| Compound | Symmetry | Functional | Magnetic moment [μB per atom] |
|---|---|---|---|
| Cs₄Cu₂Cd₅Se₈ | No. 23 | r2SCAN+rVV10 | 0.00 |
| Mn₂N | No. 136 | DFT-r2SCAN | 0.00 |
| Li₆O(O₂)₂ | No. 157 | DFT-r2SCAN | 0.00 |
| Zr₄CoSi | No. 97 | DFT-r2SCAN | 0.00 |
| TlTiF₄ | No. 74 | DFT-r2SCAN | 0.00 |
| Ag₂HgBr₄ | No. 82 | r2SCAN+rVV10 | 0.00 |
| GaBO₃ | No. 182 | DFT-r2SCAN | 0.00 |
| CaZnSe₂ | No. 122 | HSEsol | 0.00 |